DFT results

## Ag$_2$SnSbTe$_4$ (space group P2/m)
r²SCAN results
calculated energy gap: 0.0 eV

## Zr$_2$HfTaC$_2$N$_2$ (space group C2/m)
HSE12s results
calculated energy gap: 0.0 eV

## Ta-Cr compound Ta$_5$Cr$_2$ (space group R$\bar{3}$m)
EV93 results
calculated energy gap: 0.0 eV

## manganese ruthenium gold antimonide (Mn$_2$RuAuSb$_2$) (space group P$\bar{4}$m2), +3% uniaxial strain along [110], other dimensions held
rMS-RPBEl results
calculated energy gap: 0.0 eV

## In2Al3AsSb4 (space group Cm)
GGA-PBEsol results
calculated energy gap: 0.5 eV

## ordered CdS$_{0.5}$Se$_{0.25}$Te$_{0.25}$ (space group Pmm2)
B3LYP results
calculated energy gap: 1.6 eV

## Hf-Ru compound Hf$_7$Ru (space group I4/mmm)
r²SCAN results
calculated energy gap: 0.0 eV

## cobalt copper selenide (Co$_4$CuSe$_8$) (space group F$\bar{4}$3m), -0.5% biaxial strain in the (111) plane
r²SCAN results
calculated energy gap: 0.0 eV

## ordered SrZr$_{0.5}$Ti$_{0.5}$O$_3$ (space group Fm$\bar{3}$m)
HSE results
calculated energy gap: 4.0 eV

## Co-Ni compound Co$_3$Ni$_4$ (space group I4/mmm), at 6 GPa
MS-B86bl results
calculated energy gap: 0.0 eV

## strontium yttrium molybdenum oxide (Sr$_3$Y$_2$MoO$_9$) (space group P$\bar{3}$m1)
r2SCAN-L results
calculated energy gap: 2.0 eV

## ordered GaTa$_{0.25}$Nb$_{0.75}$O$_4$ (space group C2)
r²SCAN results
calculated energy gap: 3.6 eV